DFT results

Calculations on YSc2N3 in #164 with revPBE yield a volume per atom of 13 Å3/atom.